Relaxed structures from a DFT study of these cases:
- a 2-atom In cluster on bare CoSi2(111), ending in a Si-Co-Si trilayer
- a single In adatom on bare CoSi2(111), ending in a Si-Co-Si trilayer
- a 3-atom In cluster on bare CoSi2(111), ending in a Si-Co-Si trilayer
- a 4-atom In cluster on bare CoSi2(111), ending in a Si-Co-Si trilayer
- a 5-atom In cluster on bare CoSi2(111), ending in a Si-Co-Si trilayer
- a 6-atom In cluster on bare CoSi2(111), ending in a Si-Co-Si trilayer

They can include metastable forms and reference structures, such as a clean host or a free molecule. Learned potentials proposed many of the starting structures, and made any amorphous part.

A slab (Co27In3Si54), relaxed in r2SCAN+rVV10 with the first 27 atoms held:
84
Lattice="11.2586 0 0 -5.6293 9.7502 0 0 0 26.1" pbc="T T F"
Si 0 0 2
Si 3.753 0 2
Si 7.506 0 2
Si -1.876 3.25 2
Si 1.876 3.25 2
Si 5.629 3.25 2
Si -3.753 6.5 2
Si 0 6.5 2
Si 3.753 6.5 2
Co 0 2.167 2.766
Co 3.753 2.167 2.766
Co 7.506 2.167 2.766
Co -1.876 5.417 2.766
Co 1.876 5.417 2.766
Co 5.629 5.417 2.766
Co -3.753 8.667 2.766
Co 0 8.667 2.766
Co 3.753 8.667 2.766
Si 1.876 1.083 3.532
Si 5.629 1.083 3.532
Si 9.382 1.083 3.532
Si 0 4.333 3.532
Si 3.753 4.333 3.532
Si 7.506 4.333 3.532
Si -1.876 7.584 3.532
Si 1.876 7.584 3.532
Si 5.629 7.584 3.532
Si -0.005 2.163 5.033
Si 3.758 2.163 5.032
Si 7.505 2.16 5.027
Si -1.876 5.416 5.033
Si 1.876 5.422 5.032
Si 5.629 5.417 5.033
Si -3.752 8.667 5.032
Si 0.004 8.669 5.026
Si 3.747 8.669 5.027
Co 7.505 4.324 5.845
Co -1.869 7.587 5.845
Co 5.622 7.588 5.845
Co 1.877 1.087 5.851
Co 5.63 1.082 5.861
Co 9.381 1.082 5.861
Co 0.003 4.331 5.851
Co 3.749 4.332 5.85
Co 1.875 7.585 5.861
Si -3.753 6.499 6.638
Si 7.506 0 6.668
Si 1.877 3.25 6.66
Si 5.633 3.247 6.657
Si 9.378 3.247 6.657
Si 0 6.504 6.657
Si 3.753 6.505 6.656
Si -1.872 9.748 6.658
Si 5.625 9.748 6.658
Si 1.876 1.085 8.115
Si 0 4.331 8.116
Si 3.752 4.332 8.116
Si 7.504 4.321 8.132
Si -1.868 7.587 8.131
Si 5.621 7.589 8.131
Si 5.633 1.08 8.153
Si 9.378 1.08 8.154
Si 1.875 7.59 8.153
Co 7.505 6.498 8.92
Co 7.505 0 8.972
Co 1.877 3.249 8.998
Co -1.87 3.266 8.968
Co 5.62 3.266 8.969
Co -0.012 6.484 8.97
Co 3.764 6.486 8.967
Co -5.609 9.748 8.971
Co -1.896 9.746 8.97
Si 3.784 2.144 9.57
Si -0.032 2.15 9.571
Si 7.504 2.165 9.612
Si -1.931 5.446 9.587
Si 5.682 5.447 9.587
Si 1.878 5.455 9.564
Si -3.753 8.602 9.587
Si 0.001 8.667 9.613
Si 3.752 8.669 9.612
In 1.867 1.041 11.521
In -0.032 4.37 11.513
In 3.796 4.356 11.516

A slab (Co27In3Si54), relaxed in r2SCAN+rVV10 with the first 27 atoms held:
84
Lattice="11.2586 0 0 -5.6293 9.7502 0 0 0 26.1" pbc="T T F"
Si 0 0 2
Si 3.753 0 2
Si 7.506 0 2
Si -1.876 3.25 2
Si 1.876 3.25 2
Si 5.629 3.25 2
Si -3.753 6.5 2
Si 0 6.5 2
Si 3.753 6.5 2
Co 0 2.167 2.766
Co 3.753 2.167 2.766
Co 7.506 2.167 2.766
Co -1.876 5.417 2.766
Co 1.876 5.417 2.766
Co 5.629 5.417 2.766
Co -3.753 8.667 2.766
Co 0 8.667 2.766
Co 3.753 8.667 2.766
Si 1.876 1.083 3.532
Si 5.629 1.083 3.532
Si 9.382 1.083 3.532
Si 0 4.333 3.532
Si 3.753 4.333 3.532
Si 7.506 4.333 3.532
Si -1.876 7.584 3.532
Si 1.876 7.584 3.532
Si 5.629 7.584 3.532
Si 0.008 2.171 5.036
Si 3.755 2.167 5.027
Si 7.501 2.168 5.036
Si -1.871 5.413 5.033
Si 1.877 5.416 5.026
Si 5.627 5.418 5.028
Si -3.756 8.666 5.033
Si 0.006 8.667 5.032
Si 3.755 8.656 5.033
Co 9.386 1.079 5.835
Co 3.749 4.332 5.843
Co 7.508 4.338 5.846
Co 1.88 1.082 5.851
Co 5.627 1.08 5.855
Co 0.005 4.334 5.861
Co -1.874 7.584 5.85
Co 1.877 7.581 5.857
Co 5.631 7.583 5.862
Si -1.878 3.253 6.644
Si 1.874 9.747 6.645
Si 3.757 0.001 6.653
Si 1.882 3.253 6.661
Si 5.628 3.254 6.651
Si 0.006 6.499 6.653
Si 3.753 6.494 6.661
Si 7.504 6.497 6.655
Si -5.626 9.746 6.654
Si 1.886 1.083 8.116
Si 5.629 1.084 8.144
Si 9.386 1.072 8.097
Si 3.748 4.335 8.13
Si 7.503 4.338 8.134
Si -1.868 7.587 8.116
Si 0.008 4.335 8.15
Si 1.878 7.577 8.151
Si 5.627 7.575 8.152
Co 5.627 3.268 8.942
Co -0.008 0.024 8.98
Co 7.535 0.016 8.95
Co 1.888 3.233 8.979
Co 9.37 3.214 8.95
Co -3.732 6.5 8.966
Co -0.011 6.503 8.961
Co 3.756 6.486 8.962
Co -1.886 9.743 8.974
Si 0.003 2.209 9.561
Si 3.803 2.191 9.595
Si 7.448 2.193 9.584
Si -1.873 5.365 9.569
Si 1.886 5.418 9.611
Si 5.626 5.412 9.616
Si 3.752 8.614 9.602
Si -3.785 8.652 9.552
Si 0.041 8.686 9.575
In 1.916 1.084 11.537
In 9.344 1.071 11.46
In -1.855 7.567 11.462

A slab (Co27In3Si54), relaxed in RPBE with the first 27 atoms held:
84
Lattice="11.2586 0 0 -5.6293 9.7502 0 0 0 26.1" pbc="T T F"
Si 0 0 2
Si 3.753 0 2
Si 7.506 0 2
Si -1.876 3.25 2
Si 1.876 3.25 2
Si 5.629 3.25 2
Si -3.753 6.5 2
Si 0 6.5 2
Si 3.753 6.5 2
Co 0 2.167 2.766
Co 3.753 2.167 2.766
Co 7.506 2.167 2.766
Co -1.876 5.417 2.766
Co 1.876 5.417 2.766
Co 5.629 5.417 2.766
Co -3.753 8.667 2.766
Co 0 8.667 2.766
Co 3.753 8.667 2.766
Si 1.876 1.083 3.532
Si 5.629 1.083 3.532
Si 9.382 1.083 3.532
Si 0 4.333 3.532
Si 3.753 4.333 3.532
Si 7.506 4.333 3.532
Si -1.876 7.584 3.532
Si 1.876 7.584 3.532
Si 5.629 7.584 3.532
Si 0.005 2.168 5.062
Si 3.752 2.161 5.06
Si 7.504 2.165 5.065
Si -1.871 5.421 5.06
Si 1.871 5.42 5.058
Si 5.628 5.421 5.062
Si -3.753 8.667 5.058
Si 0 8.666 5.057
Si 3.754 8.659 5.06
Co 1.878 1.078 5.936
Co 5.625 1.075 5.938
Co 9.388 1.077 5.91
Co 0.001 4.334 5.941
Co 3.745 4.332 5.91
Co 7.511 4.34 5.918
Co -1.876 7.589 5.93
Co 1.872 7.585 5.935
Co 5.634 7.589 5.943
Si 3.754 0 6.793
Si 7.507 -0.001 6.779
Si 9.379 3.247 6.771
Si 1.879 3.251 6.782
Si 5.627 3.256 6.76
Si -3.751 6.5 6.784
Si 0.001 6.501 6.784
Si 3.751 6.496 6.773
Si -5.629 9.749 6.791
Si 9.385 1.073 8.217
Si 3.744 4.336 8.241
Si 7.506 4.34 8.25
Si -1.872 7.588 8.246
Si 1.88 1.08 8.253
Si 5.63 1.081 8.274
Si 0.002 4.336 8.276
Si 1.874 7.583 8.273
Si 5.63 7.581 8.28
Co 7.541 0.022 9.145
Co 9.361 3.209 9.131
Co 5.625 3.275 9.095
Co 3.753 6.482 9.118
Co -0.017 0.028 9.184
Co 1.89 3.237 9.152
Co -3.731 6.497 9.154
Co -0.016 6.507 9.152
Co -1.889 9.742 9.183
Si -0.002 2.221 9.783
Si 3.808 2.198 9.802
Si 7.44 2.199 9.804
Si -1.874 5.356 9.794
Si 1.883 5.421 9.819
Si 5.624 5.415 9.821
Si -3.792 8.647 9.79
Si 3.749 8.604 9.819
Si 0.048 8.689 9.8
In 9.318 1.076 11.82
In -1.84 7.535 11.838
In 1.905 1.134 11.853

A slab (Co27In4Si54), relaxed in r2SCAN+rVV10 with the first 27 atoms held:
85
Lattice="11.2586 0 0 -5.6293 9.7502 0 0 0 26.1" pbc="T T F"
Si 0 0 2
Si 3.753 0 2
Si 7.506 0 2
Si -1.876 3.25 2
Si 1.876 3.25 2
Si 5.629 3.25 2
Si -3.753 6.5 2
Si 0 6.5 2
Si 3.753 6.5 2
Co 0 2.167 2.766
Co 3.753 2.167 2.766
Co 7.506 2.167 2.766
Co -1.876 5.417 2.766
Co 1.876 5.417 2.766
Co 5.629 5.417 2.766
Co -3.753 8.667 2.766
Co 0 8.667 2.766
Co 3.753 8.667 2.766
Si 1.876 1.083 3.532
Si 5.629 1.083 3.532
Si 9.382 1.083 3.532
Si 0 4.333 3.532
Si 3.753 4.333 3.532
Si 7.506 4.333 3.532
Si -1.876 7.584 3.532
Si 1.876 7.584 3.532
Si 5.629 7.584 3.532
Si -0.003 2.169 5.031
Si 3.761 2.168 5.031
Si 7.508 2.158 5.032
Si -1.868 5.415 5.033
Si 1.879 5.409 5.031
Si 5.627 5.418 5.03
Si -3.754 8.661 5.033
Si 0.001 8.67 5.033
Si 3.762 8.668 5.031
Co 1.878 1.086 5.837
Co 7.505 4.329 5.837
Co -1.874 7.582 5.849
Co 1.883 7.581 5.837
Co 5.632 1.085 5.859
Co 9.385 1.082 5.858
Co 0.006 4.33 5.86
Co 3.756 4.332 5.852
Co 5.629 7.58 5.86
Si 7.508 0 6.642
Si -1.873 3.248 6.642
Si -3.75 6.499 6.64
Si 0.002 6.5 6.64
Si -5.629 9.748 6.642
Si -1.875 9.748 6.64
Si 1.878 3.25 6.65
Si 5.631 3.247 6.65
Si 3.757 6.498 6.651
Si 1.872 1.088 8.097
Si 5.634 1.08 8.145
Si 9.386 1.081 8.149
Si 0.003 4.33 8.145
Si 3.757 4.331 8.114
Si 7.508 4.319 8.097
Si -1.872 7.581 8.134
Si 1.892 7.584 8.097
Si 5.633 7.582 8.145
Co 0.028 6.524 8.95
Co 0.028 0.008 8.953
Co 3.722 0.005 8.951
Co 1.894 3.23 8.982
Co 5.642 3.267 8.981
Co 9.365 3.262 8.953
Co 3.736 6.494 8.982
Co 7.521 6.464 8.95
Co 1.878 9.721 8.953
Si 3.791 2.147 9.55
Si 7.513 2.124 9.574
Si -0.032 2.181 9.575
Si -1.826 5.437 9.559
Si 1.848 5.394 9.55
Si 5.632 5.452 9.551
Si -3.752 8.613 9.559
Si -0.04 8.693 9.559
Si 3.789 8.687 9.575
In 1.856 1.046 11.465
In 7.553 4.327 11.465
In 1.861 7.621 11.465
In 3.76 4.332 11.565

A slab (Co27In4Si54), relaxed in r2SCAN+rVV10 with the first 27 atoms held:
85
Lattice="11.2586 0 0 -5.6293 9.7502 0 0 0 26.1" pbc="T T F"
Si 0 0 2
Si 3.753 0 2
Si 7.506 0 2
Si -1.876 3.25 2
Si 1.876 3.25 2
Si 5.629 3.25 2
Si -3.753 6.5 2
Si 0 6.5 2
Si 3.753 6.5 2
Co 0 2.167 2.766
Co 3.753 2.167 2.766
Co 7.506 2.167 2.766
Co -1.876 5.417 2.766
Co 1.876 5.417 2.766
Co 5.629 5.417 2.766
Co -3.753 8.667 2.766
Co 0 8.667 2.766
Co 3.753 8.667 2.766
Si 1.876 1.083 3.532
Si 5.629 1.083 3.532
Si 9.382 1.083 3.532
Si 0 4.333 3.532
Si 3.753 4.333 3.532
Si 7.506 4.333 3.532
Si -1.876 7.584 3.532
Si 1.876 7.584 3.532
Si 5.629 7.584 3.532
Si -0.006 2.163 5.032
Si 3.759 2.163 5.032
Si 7.506 2.171 5.022
Si -1.889 5.424 5.021
Si 1.877 5.423 5.032
Si 5.643 5.424 5.021
Si -3.753 8.651 5.021
Si -0.004 8.664 5.023
Si 3.758 8.664 5.023
Co 1.877 1.06 5.841
Co -0.019 4.344 5.841
Co 3.773 4.345 5.841
Co 5.639 1.077 5.858
Co 9.373 1.077 5.859
Co 7.506 4.331 5.87
Co -1.875 7.584 5.87
Co 1.877 7.595 5.859
Co 5.628 7.584 5.87
Si 1.877 3.25 6.576
Si 7.506 0 6.672
Si 5.636 3.252 6.651
Si 9.377 3.251 6.651
Si -3.753 6.5 6.658
Si -0.004 6.504 6.651
Si 3.758 6.504 6.651
Si -1.875 9.744 6.651
Si 5.628 9.744 6.651
Si 1.877 1.048 8.114
Si 5.63 1.083 8.095
Si 9.382 1.083 8.095
Si -0.03 4.351 8.114
Si 3.784 4.351 8.114
Si 1.877 7.584 8.095
Si 7.507 4.34 8.154
Si -1.882 7.579 8.154
Si 5.636 7.579 8.154
Co 1.877 3.25 8.832
Co 3.768 0.021 8.995
Co 11.245 0.021 8.995
Co 5.618 3.226 8.995
Co 9.395 3.226 8.996
Co -3.752 6.5 8.971
Co 0.027 6.501 8.996
Co 3.727 6.501 8.995
Co 7.506 0 9.081
Si 0.102 2.225 9.497
Si 3.652 2.225 9.497
Si 7.506 2.211 9.543
Si 1.877 5.299 9.497
Si -0.038 8.644 9.543
Si 3.792 8.644 9.543
Si -1.884 5.421 9.591
Si 5.638 5.421 9.59
Si -3.752 8.657 9.59
In 5.342 1.249 11.21
In 9.669 1.25 11.209
In 1.876 7.251 11.209
In 7.507 -0.001 12.534

A slab (Co27In4Si54), relaxed in r2SCAN+rVV10 with the first 27 atoms held:
85
Lattice="11.2586 0 0 -5.6293 9.7502 0 0 0 26.1" pbc="T T F"
Si 0 0 2
Si 3.753 0 2
Si 7.506 0 2
Si -1.876 3.25 2
Si 1.876 3.25 2
Si 5.629 3.25 2
Si -3.753 6.5 2
Si 0 6.5 2
Si 3.753 6.5 2
Co 0 2.167 2.766
Co 3.753 2.167 2.766
Co 7.506 2.167 2.766
Co -1.876 5.417 2.766
Co 1.876 5.417 2.766
Co 5.629 5.417 2.766
Co -3.753 8.667 2.766
Co 0 8.667 2.766
Co 3.753 8.667 2.766
Si 1.876 1.083 3.532
Si 5.629 1.083 3.532
Si 9.382 1.083 3.532
Si 0 4.333 3.532
Si 3.753 4.333 3.532
Si 7.506 4.333 3.532
Si -1.876 7.584 3.532
Si 1.876 7.584 3.532
Si 5.629 7.584 3.532
Si 0.001 2.15 5.023
Si 3.75 2.163 5.023
Si 7.512 2.163 5.023
Si -1.881 5.413 5.033
Si 1.883 5.413 5.033
Si 5.631 5.421 5.023
Si -3.766 8.674 5.023
Si 0.001 8.673 5.033
Si 3.768 8.674 5.023
Co 0.001 4.31 5.841
Co -1.895 7.594 5.841
Co 1.897 7.595 5.841
Co 1.879 1.084 5.869
Co 5.63 1.094 5.859
Co 9.382 1.083 5.869
Co 3.763 4.327 5.858
Co 7.497 4.327 5.859
Co 5.63 7.581 5.869
Si 0 6.5 6.579
Si 0 0 6.659
Si 3.748 0.004 6.653
Si 7.511 0.004 6.653
Si 1.878 3.244 6.653
Si 5.63 3.25 6.671
Si 9.381 3.244 6.653
Si 3.759 6.502 6.653
Si 7.5 6.502 6.653
Si 5.631 1.083 8.096
Si 0.002 4.297 8.117
Si 3.755 4.332 8.096
Si 7.506 4.332 8.096
Si -1.905 7.6 8.116
Si 1.908 7.6 8.116
Si 1.872 1.079 8.156
Si 9.39 1.079 8.156
Si 5.631 7.59 8.156
Co 0.001 6.499 8.836
Co 0.001 -0.001 8.972
Co 3.781 0.001 8.998
Co 7.481 0.001 8.998
Co 1.892 3.271 8.998
Co 9.369 3.271 8.998
Co -3.74 6.475 8.999
Co 3.742 6.476 8.998
Co 5.63 3.249 9.084
Si 3.714 2.143 9.545
Si 7.546 2.144 9.545
Si -1.774 5.474 9.501
Si 1.776 5.475 9.501
Si 5.63 5.462 9.545
Si 0.001 8.549 9.5
Si 0 2.157 9.594
Si -3.76 8.671 9.594
Si 3.761 8.671 9.593
In 5.631 0.758 11.209
In 3.473 4.493 11.209
In 7.787 4.496 11.209
In 5.631 3.249 12.551

A slab (Co27In4Si54), relaxed in RPBE with the first 27 atoms held:
85
Lattice="11.2586 0 0 -5.6293 9.7502 0 0 0 26.1" pbc="T T F"
Si 0 0 2
Si 3.753 0 2
Si 7.506 0 2
Si -1.876 3.25 2
Si 1.876 3.25 2
Si 5.629 3.25 2
Si -3.753 6.5 2
Si 0 6.5 2
Si 3.753 6.5 2
Co 0 2.167 2.766
Co 3.753 2.167 2.766
Co 7.506 2.167 2.766
Co -1.876 5.417 2.766
Co 1.876 5.417 2.766
Co 5.629 5.417 2.766
Co -3.753 8.667 2.766
Co 0 8.667 2.766
Co 3.753 8.667 2.766
Si 1.876 1.083 3.532
Si 5.629 1.083 3.532
Si 9.382 1.083 3.532
Si 0 4.333 3.532
Si 3.753 4.333 3.532
Si 7.506 4.333 3.532
Si -1.876 7.584 3.532
Si 1.876 7.584 3.532
Si 5.629 7.584 3.532
Si -0.005 2.17 5.056
Si 3.756 2.17 5.057
Si 7.505 2.161 5.056
Si -1.874 5.414 5.06
Si 1.878 5.412 5.057
Si 5.625 5.418 5.057
Si -3.757 8.666 5.06
Si 0.001 8.671 5.06
Si 3.758 8.669 5.056
Co 1.875 1.09 5.913
Co 5.629 1.087 5.946
Co 9.382 1.083 5.941
Co 0.004 4.331 5.946
Co 3.753 4.333 5.942
Co 7.501 4.328 5.913
Co -1.877 7.583 5.928
Co 1.883 7.582 5.913
Co 5.626 7.581 5.946
Si 0.002 0.002 6.773
Si 3.747 0 6.768
Si 1.876 3.249 6.782
Si 5.63 3.251 6.782
Si 9.379 3.25 6.773
Si -3.75 6.495 6.768
Si 0.003 6.505 6.768
Si 3.752 6.501 6.782
Si 1.877 9.748 6.773
Si 1.868 1.09 8.217
Si 7.504 4.322 8.217
Si 1.887 7.587 8.217
Si 5.631 1.083 8.276
Si 9.382 1.083 8.275
Si -0.002 4.332 8.276
Si 3.753 4.333 8.254
Si -1.877 7.583 8.255
Si 5.629 7.585 8.276
Co 0.03 0.016 9.141
Co 3.71 0.006 9.132
Co 9.353 3.268 9.141
Co 0.026 6.534 9.132
Co 7.521 6.46 9.132
Co 1.875 9.716 9.141
Co 1.89 3.224 9.178
Co 5.645 3.275 9.178
Co 3.724 6.501 9.178
Si 3.794 2.143 9.768
Si 7.511 2.117 9.792
Si -0.046 2.187 9.792
Si -1.822 5.444 9.781
Si 1.835 5.393 9.768
Si 5.629 5.465 9.768
Si -3.757 8.605 9.781
Si -0.052 8.701 9.781
Si 3.793 8.696 9.792
In 1.836 1.035 11.832
In 7.568 4.325 11.832
In 1.853 7.642 11.832
In 3.753 4.333 11.855

A slab (Co27In4Si54), relaxed in RPBE with the first 27 atoms held:
85
Lattice="11.2586 0 0 -5.6293 9.7502 0 0 0 26.1" pbc="T T F"
Si 0 0 2
Si 3.753 0 2
Si 7.506 0 2
Si -1.876 3.25 2
Si 1.876 3.25 2
Si 5.629 3.25 2
Si -3.753 6.5 2
Si 0 6.5 2
Si 3.753 6.5 2
Co 0 2.167 2.766
Co 3.753 2.167 2.766
Co 7.506 2.167 2.766
Co -1.876 5.417 2.766
Co 1.876 5.417 2.766
Co 5.629 5.417 2.766
Co -3.753 8.667 2.766
Co 0 8.667 2.766
Co 3.753 8.667 2.766
Si 1.876 1.083 3.532
Si 5.629 1.083 3.532
Si 9.382 1.083 3.532
Si 0 4.333 3.532
Si 3.753 4.333 3.532
Si 7.506 4.333 3.532
Si -1.876 7.584 3.532
Si 1.876 7.584 3.532
Si 5.629 7.584 3.532
Si -0.004 2.164 5.064
Si 3.757 2.164 5.064
Si 7.506 2.169 5.056
Si -1.886 5.422 5.054
Si 1.876 5.421 5.064
Si 5.639 5.422 5.054
Si -3.753 8.655 5.054
Si -0.002 8.666 5.056
Si 3.755 8.666 5.056
Co 1.876 1.067 5.918
Co 5.638 1.078 5.937
Co 9.373 1.078 5.937
Co -0.015 4.342 5.918
Co 3.767 4.342 5.918
Co 7.506 4.33 5.941
Co -1.873 7.585 5.941
Co 1.876 7.594 5.937
Co 5.626 7.585 5.941
Si 1.876 3.25 6.729
Si 7.506 0 6.795
Si 5.631 3.251 6.779
Si 9.381 3.251 6.779
Si -3.753 6.5 6.776
Si -0.001 6.501 6.779
Si 3.754 6.501 6.779
Si -1.876 9.748 6.779
Si 5.629 9.748 6.779
Si 1.877 1.064 8.243
Si 5.632 1.081 8.241
Si 9.379 1.081 8.241
Si -0.017 4.343 8.243
Si 3.77 4.343 8.243
Si 1.876 7.587 8.241
Si 7.506 4.335 8.273
Si -1.878 7.582 8.273
Si 5.631 7.582 8.273
Co 1.876 3.25 9.045
Co -3.753 6.5 9.127
Co -0.006 0.023 9.163
Co 3.759 0.023 9.163
Co 7.506 0 9.246
Co -1.859 3.233 9.163
Co 5.612 3.233 9.163
Co 0.023 6.494 9.163
Co 3.729 6.494 9.163
Si 0.077 2.211 9.766
Si 3.676 2.211 9.766
Si 7.506 2.224 9.775
Si 1.876 5.328 9.766
Si -1.887 5.423 9.803
Si 5.64 5.423 9.803
Si -0.049 8.638 9.775
Si 3.802 8.638 9.774
Si -3.753 8.655 9.803
In 5.439 1.193 11.678
In 9.573 1.192 11.679
In 1.877 7.364 11.678
In 7.506 -0.001 13.812

A slab (Co27In5Si54), relaxed in r2SCAN+rVV10 with the first 27 atoms held:
86
Lattice="11.2586 0 0 -5.6293 9.7502 0 0 0 26.1" pbc="T T F"
Si 0 0 2
Si 3.753 0 2
Si 7.506 0 2
Si -1.876 3.25 2
Si 1.876 3.25 2
Si 5.629 3.25 2
Si -3.753 6.5 2
Si 0 6.5 2
Si 3.753 6.5 2
Co 0 2.167 2.766
Co 3.753 2.167 2.766
Co 7.506 2.167 2.766
Co -1.876 5.417 2.766
Co 1.876 5.417 2.766
Co 5.629 5.417 2.766
Co -3.753 8.667 2.766
Co 0 8.667 2.766
Co 3.753 8.667 2.766
Si 1.876 1.083 3.532
Si 5.629 1.083 3.532
Si 9.382 1.083 3.532
Si 0 4.333 3.532
Si 3.753 4.333 3.532
Si 7.506 4.333 3.532
Si -1.876 7.584 3.532
Si 1.876 7.584 3.532
Si 5.629 7.584 3.532
Si 0.001 2.166 5.034
Si 3.756 2.153 5.035
Si 7.505 2.16 5.035
Si -1.871 5.42 5.035
Si 1.871 5.411 5.04
Si 5.635 5.414 5.043
Si -3.74 8.671 5.035
Si -0.008 8.672 5.035
Si 3.755 8.674 5.04
Co 3.746 4.315 5.842
Co 7.516 4.327 5.842
Co 1.862 7.592 5.838
Co 5.641 7.598 5.842
Co 1.87 1.087 5.856
Co 5.628 1.082 5.861
Co 9.383 1.094 5.861
Co -0.009 4.328 5.861
Co -1.876 7.585 5.861
Si -0.004 0.006 6.634
Si 3.746 0.004 6.628
Si 7.494 0.004 6.627
Si 1.869 3.25 6.634
Si 5.624 3.251 6.618
Si -0.01 6.508 6.627
Si 3.746 6.504 6.558
Si 7.502 6.504 6.618
Si 9.376 3.254 6.655
Si 1.883 1.079 8.113
Si 5.628 1.073 8.142
Si 9.387 1.077 8.099
Si 0.008 4.332 8.099
Si 3.751 4.306 8.114
Si 7.513 4.329 8.078
Si -1.868 7.59 8.142
Si 1.851 7.598 8.114
Si 5.652 7.598 8.114
Co 3.749 6.502 8.828
Co -0.003 0.015 9.012
Co 3.738 0.009 8.963
Co 7.525 0.001 8.973
Co 1.862 3.245 9.012
Co 5.65 3.275 8.957
Co 0.009 6.483 8.973
Co 7.494 6.47 8.956
Co 9.372 3.256 9.073
Si 7.457 2.146 9.517
Si -0.001 2.167 9.519
Si 3.79 2.182 9.538
Si -1.883 5.469 9.517
Si 1.962 5.47 9.492
Si 5.536 5.47 9.478
Si -3.748 8.627 9.538
Si 3.749 8.566 9.492
Si -0.012 8.674 9.555
In 9.309 0.763 11.242
In 7.247 4.483 11.207
In 0.241 4.556 11.243
In 1.967 1.031 11.489
In -1.873 3.248 12.696

A slab (Co27In5Si54), relaxed in r2SCAN+rVV10 with the first 27 atoms held:
86
Lattice="11.2586 0 0 -5.6293 9.7502 0 0 0 26.1" pbc="T T F"
Si 0 0 2
Si 3.753 0 2
Si 7.506 0 2
Si -1.876 3.25 2
Si 1.876 3.25 2
Si 5.629 3.25 2
Si -3.753 6.5 2
Si 0 6.5 2
Si 3.753 6.5 2
Co 0 2.167 2.766
Co 3.753 2.167 2.766
Co 7.506 2.167 2.766
Co -1.876 5.417 2.766
Co 1.876 5.417 2.766
Co 5.629 5.417 2.766
Co -3.753 8.667 2.766
Co 0 8.667 2.766
Co 3.753 8.667 2.766
Si 1.876 1.083 3.532
Si 5.629 1.083 3.532
Si 9.382 1.083 3.532
Si 0 4.333 3.532
Si 3.753 4.333 3.532
Si 7.506 4.333 3.532
Si -1.876 7.584 3.532
Si 1.876 7.584 3.532
Si 5.629 7.584 3.532
Si 0.003 2.159 5.034
Si 3.744 2.17 5.04
Si 7.52 2.17 5.041
Si -1.872 5.409 5.039
Si 1.877 5.41 5.039
Si 5.631 5.417 5.041
Si -3.757 8.675 5.037
Si 0.002 8.664 5.042
Si 3.764 8.675 5.038
Co 5.628 1.095 5.827
Co -1.891 7.582 5.839
Co 1.891 7.583 5.838
Co 1.871 1.087 5.872
Co 9.387 1.089 5.874
Co -0.001 4.319 5.861
Co 3.751 4.336 5.859
Co 7.504 4.337 5.861
Co 5.63 7.584 5.858
Si 3.745 0.002 6.605
Si 7.5 0.002 6.602
Si 11.252 0.006 6.641
Si -1.88 3.254 6.643
Si 1.868 3.252 6.643
Si 5.623 3.254 6.627
Si -3.758 6.507 6.635
Si -0.005 6.504 6.58
Si 3.747 6.507 6.631
Si 5.636 1.073 8.071
Si 0.007 4.31 8.141
Si 3.756 4.337 8.103
Si 7.515 4.339 8.105
Si -1.872 7.585 8.11
Si 1.887 7.584 8.109
Si 5.639 7.583 8.103
Si 1.873 1.083 8.152
Si 9.399 1.084 8.155
Co 0.005 6.503 8.87
Co -1.835 9.746 8.932
Co 1.842 9.747 8.93
Co 5.63 3.236 8.995
Co 1.893 3.264 9.012
Co 9.371 3.266 9.014
Co 3.766 6.5 8.998
Co 7.5 6.499 9.008
Co 5.634 9.731 9.001
Si 3.743 2.109 9.486
Si 7.514 2.111 9.489
Si 5.629 5.405 9.512
Si -1.804 5.481 9.517
Si 1.807 5.477 9.514
Si -0.001 8.603 9.52
Si -3.675 8.701 9.52
Si 3.676 8.7 9.519
Si -0.002 2.171 9.552
In 5.633 7.926 11.222
In 3.393 4.147 11.261
In 7.885 4.149 11.267
In 5.627 0.984 11.46
In 5.635 5.39 12.608

A slab (Co27In5Si54), relaxed in r2SCAN+rVV10 with the first 27 atoms held:
86
Lattice="11.2586 0 0 -5.6293 9.7502 0 0 0 26.1" pbc="T T F"
Si 0 0 2
Si 3.753 0 2
Si 7.506 0 2
Si -1.876 3.25 2
Si 1.876 3.25 2
Si 5.629 3.25 2
Si -3.753 6.5 2
Si 0 6.5 2
Si 3.753 6.5 2
Co 0 2.167 2.766
Co 3.753 2.167 2.766
Co 7.506 2.167 2.766
Co -1.876 5.417 2.766
Co 1.876 5.417 2.766
Co 5.629 5.417 2.766
Co -3.753 8.667 2.766
Co 0 8.667 2.766
Co 3.753 8.667 2.766
Si 1.876 1.083 3.532
Si 5.629 1.083 3.532
Si 9.382 1.083 3.532
Si 0 4.333 3.532
Si 3.753 4.333 3.532
Si 7.506 4.333 3.532
Si -1.876 7.584 3.532
Si 1.876 7.584 3.532
Si 5.629 7.584 3.532
Si 0.005 2.166 5.028
Si 3.748 2.166 5.028
Si 7.506 2.167 5.032
Si -1.876 5.421 5.026
Si 1.877 5.422 5.025
Si 5.628 5.421 5.026
Si -3.753 8.665 5.022
Si 0 8.659 5.025
Si 3.753 8.659 5.025
Co 5.624 1.074 5.845
Co 9.387 1.074 5.846
Co 1.876 1.075 5.861
Co 0.002 4.336 5.853
Co 3.751 4.336 5.853
Co 7.505 4.341 5.855
Co -1.879 7.586 5.861
Co 1.877 7.584 5.868
Co 5.633 7.587 5.862
Si -1.875 3.251 6.64
Si 5.628 3.251 6.642
Si 7.506 -0.001 6.653
Si 1.876 3.254 6.651
Si -3.753 6.499 6.664
Si 0.001 6.498 6.657
Si 3.752 6.498 6.658
Si -5.629 9.748 6.667
Si -1.877 9.748 6.665
Si 1.876 1.084 8.119
Si 5.623 1.075 8.101
Si 9.388 1.076 8.103
Si 0.005 4.343 8.136
Si 3.747 4.343 8.137
Si 7.505 4.342 8.136
Si -1.876 7.578 8.121
Si 5.63 7.579 8.122
Si 1.876 7.575 8.152
Co 5.626 3.229 8.948
Co 9.384 3.23 8.947
Co 3.759 0.001 9.023
Co 7.506 0.03 8.985
Co 11.252 0.001 9.027
Co 1.876 3.246 8.966
Co -3.753 6.506 9.008
Co -0.014 6.5 8.979
Co 3.768 6.501 8.98
Si 7.505 2.215 9.53
Si -3.753 8.667 9.543
Si 0.001 2.209 9.553
Si 3.751 2.208 9.551
Si -1.872 5.368 9.577
Si 1.876 5.416 9.6
Si 5.626 5.367 9.58
Si 0.038 8.65 9.563
Si 3.715 8.649 9.563
In 5.636 1.098 11.528
In 9.376 1.099 11.524
In -1.839 7.544 11.543
In 5.599 7.546 11.546
In 1.88 1.109 11.561
